DFT results

Q: What does DFT-PBEsol give for Al2O3 (R-3c) (corundum-type structure, in tension along [10-10], other stresses relaxed) (remark: the same calculation in r2SCAN missed its lab check)?
A: The theoretical tensile strength, taken at the first true-stress peak is 28.5 GPa.

Task: estimate the RPBE result for ordered Si-for-Ge substitution (1 per 2 Ge sites) in Ge (Fd-3m) (neutral GeSi cell of symmetry F-43m, in tension along [111], other stresses relaxed) (remark: not checked against measurements; earlier instabilities weren't tested).
Answer: theoretical tensile strength, taken at the first true-stress peak 14.4 GPa, critical engineering strain ε_c at peak tensile stress 17.5 % and relative change in ideal tensile strength (ITS) compared with the undoped material 32.3 %

Task: estimate the DFT-r2SCAN result for La2O3 (P-3m1) (A-type structure, in tension along [0001], other stresses relaxed) (remark: this method missed its lab check).
Answer: theoretical tensile strength, taken at the first true-stress peak 11.3 GPa and ideal strength to Young's modulus ratio 0.124

Task: estimate the DFT-PBEsol result for SiC (F-43m) (in tension along [110], other stresses relaxed) (remark: the same calculation in r2SCAN missed its lab check).
Answer: theoretical tensile strength, taken at the first true-stress peak 53.3 GPa

Q: What does DFT-r2SCAN give for C (Fd-3m) (in tension along [211], other stresses relaxed) (remark: this method missed its lab check)?
A: The theoretical tensile strength, taken at the first true-stress peak is 92.7 GPa and the ideal strength to Young's modulus ratio is 0.078.

Task: estimate the DFT-PBEsol result for an ordered alloy with C on 1 of 8 Ga sites in GaAs (F-43m) (neutral Ga7CAs8 cell of symmetry F-43m, in tension along [111], other stresses relaxed) (remark: not checked against measurements; the functionals may not fail in the same way; earlier instabilities weren't tested).
Answer: theoretical tensile strength, taken at the first true-stress peak 9.95 GPa, critical engineering strain ε_c at peak tensile stress 20 % and relative change in ideal tensile strength (ITS) compared with the undoped material -22.6 %

Q: What does RPBE give for B_i at the Σ9(114)[1-10] STGB in bcc Mo (one B atom per 0.21 nm² of boundary, pulled along its normal at 0 K with the lateral lattice held, 36-site bicrystal 4.5 Å across at its narrowest with boundaries 14 Å apart) (remark: not checked against measurements; usually a few % past an instability)?
A: The ideal tensile strength (ITS, max. normal stress) is 36.3 GPa.

Q: What does DFT-PBEsol give for Ir (Fm-3m) (under a constant hydrostatic pressure of 4 GPa, in tension along [111], other stresses relaxed, stress and strain counted from the hydrostatic state) (remark: not checked against measurements; in r2SCAN an instability sets in before the peak)?
A: The theoretical tensile strength, taken at the first true-stress peak is 55.3 GPa and the critical engineering strain ε_c at peak tensile stress is 17.5 %.

Q: What does DFT-r2SCAN give for NTi (Fm-3m) (under a constant hydrostatic tension of 2 GPa, in tension along [111], other stresses relaxed, stress and strain counted from the hydrostatic state) (remark: not checked against measurements; in r2SCAN an instability sets in before the peak)?
A: The theoretical tensile strength, taken at the first true-stress peak is 109.3 GPa and the critical engineering strain ε_c at peak tensile stress is 42.5 %.

Q: What does RPBE give for ordered As-for-Si substitution (1 per 32 Si sites) in Si (Fd-3m) (neutral Si31As cell of symmetry I-43m, in tension along [111], other stresses relaxed) (remark: not checked against measurements; earlier instabilities weren't tested)?
A: The theoretical tensile strength, taken at the first true-stress peak is 16.1 GPa, the critical engineering strain ε_c at peak tensile stress is 17.5 % and the relative change in ideal tensile strength (ITS) compared with the undoped material is -12.1 %.

Q: What does DFT-r2SCAN give for Al3Ta (I4/mmm) (D022 structure, in tension along [110], other stresses relaxed) (remark: this method missed its lab check)?
A: The theoretical tensile strength, taken at the first true-stress peak is 25.6 GPa and the ideal strength to Young's modulus ratio is 0.080.

Q: What does DFT-r2SCAN give for a perfect crystal of fcc Cu (pulled normal to (310) at 0 K with the lateral lattice held and no shear, in its smallest cell, which allows no slip) (remark: not checked against measurements)?
A: The ideal tensile strength (ITS, max. normal stress) is 24.0 GPa.

Task: estimate the HSE06 on r2SCAN geometries result for an ordered alloy with Y on 1 of 4 Al sites in AlN (P63mc) (wurtzite structure, neutral Al3YN4 cell of symmetry P3m1, Y fills whole (0001) planes, in tension along [0001], other stresses relaxed) (remark: not checked against measurements; earlier instabilities weren't tested).
Answer: ideal tensile strength (ITS) estimate at the critical strain from r2SCAN 32.0 GPa

Task: estimate the RPBE result for CdTe (F-43m) (in tension along [111], other stresses relaxed) (remark: the same calculation in r2SCAN missed its lab check).
Answer: theoretical tensile strength, taken at the first true-stress peak 4.14 GPa

Task: estimate the DFT-PBEsol result for Si2Ti (Fddd) (C54 structure, axes b < a < c, in tension along [011], other stresses relaxed) (remark: the same calculation in r2SCAN missed its lab check; in r2SCAN an instability sets in before the peak).
Answer: theoretical tensile strength, taken at the first true-stress peak 28.3 GPa